Computed values

HSE06 gives a Pt atom occupying a Pd lattice site in Ag1 Pd2 Zn1 (space group Fm-3m) (substitution level 1/16) a density of states N(E) averaged over approximately EF ± 0.4 eV of 0.178 states/eV per atom.
HSE06 predicts that a Ca atom occupying a La lattice site in Au1 La2 Rh3 Sb4 (space group C222) (substitution level 1/6) has a density of states N(E) averaged over approximately EF ± 0.4 eV of 0.351 states/eV per atom.
HSE03+SOC gives In substituting for Al in V3Al (space group Pm-3n) (25% In) a density of states N(E) averaged over approximately EF ± 0.4 eV of 1.036 states/eV per atom.
LDA gives NbW2MoS8 (space group Pmm2) a density of states N(E) averaged over approximately EF ± 0.4 eV of 0.294 states/eV per atom.
HSE06 predicts that a neutral Cu vacancy (6-fold site) in Ca3Cu7Zn2 (space group C2/m) (36-atom cell) has a density of states N(E) averaged over approximately EF ± 0.4 eV of 0.364 states/eV per atom.
HSE06 gives neutral interstitial As in As1 Ta3 (space group P1) (periodic cell with 32 atoms) a density of states N(E) averaged over approximately EF ± 0.4 eV of 0.415 states/eV per atom.
r2SCAN+rVV10 gives Ge1 In1 Pd4 Pt1 (space group P4/mmm) a density of states N(E) averaged over approximately EF ± 0.4 eV of 0.437 states/eV per atom.
rVV10 predicts that Se7 Ta2 Te1 W2 (space group Pm) has a density of states N(E) averaged over approximately EF ± 0.4 eV of 0.510 states/eV per atom, a GH of 27.16 GPa, a Hill-averaged Young's modulus of 68.34 GPa and a Poisson's ratio from the Hill-averaged bulk and shear moduli of 0.258.
HSE06 predicts that a neutral In-on-Al antisite in ordered In0.6Al0.4As (space group C2/m) (periodic cell with 30 atoms) has a density of states N(E) averaged over approximately EF ± 0.4 eV of 0.396 states/eV per atom.
HISS predicts that MnGa3 (space group Fmmm) has a density of states N(E) averaged over approximately EF ± 0.4 eV of 0.318 states/eV per atom, a spin polarisation near the Fermi level of -1.64 % and a max. atomic spin moment ms of 4.404 Bohr magnetons.
r2SCAN gives a K atom occupying a Zr lattice site (6-fold site) in hexagonal ZrO (space group P-62m) (substitution level 1/18) a density of states N(E) averaged over approximately EF ± 0.4 eV of 0.243 states/eV per atom.
HSE06 gives Cu1 Sc3 Si2 Zn3 (space group P-62m) a density of states N(E) averaged over approximately EF ± 0.4 eV of 0.217 states/eV per atom.